DFT results

transition-state theory on rev-vdW-DF2//r2SCAN+rVV10 run on methylated amorphous SiO2 with 2.8 Si-CH3/nm² and 1.4 OH/nm² (model of SiOCH), reaction O-H* + Ru(EtCp)(dmpd) → O-Ru(EtCp)* + Hdmpd (Ru(EtCp)(dmpd) = (2,4-dimethylpentadienyl)(ethylcyclopentadienyl)ruthenium) at a full inhibitor layer of acetic acid (bound by AcOH + OH* → C2H3O2* + H2O; 0.7 per nm²), A = 1.45 nm², P = 10 Pa (remark: not checked against measurements; one patch of a glass that a learned potential made; the slab may have a lower form; the top may be a constrained point on the way into the layer; with estimated vibrations) finished: Arrhenius activation energy of the reaction from the adsorbed state (250 °C) = 1.52 eV, log10 of the rate constant of the reaction from the adsorbed state in s⁻¹ (250 °C) = -1.5, log10 of the reverse rate constant in s⁻¹ (250 °C) = 8.0, log10 of the reaction probability per collision (250 °C) = -16.4